| Crystal | Symmetry | Theory | Result |
|---|---|---|---|
| H6K2O6Zr | R-3 | DFT-r2SCAN | electron effective mass in the ab plane 6.0 m0; electron effective mass along [001] 3.0 m0 |
| Al2FK4Nb11O20 | I4/mmm | DFT-r2SCAN | non-SOC r2SCAN band gap 0.74 eV |
| Hf2Pd5Pt5 | C2/m | DFT-r2SCAN | Hf-5d N(EF) per eV per Hf atom 0.24; Pd-4d N(EF) per eV per Pd atom 0.59; Pt-5d N(EF) per eV per Pt atom 0.58 |
| AlCa8Zn2 | Immm | DFT-r2SCAN | compression modulus 24 GPa |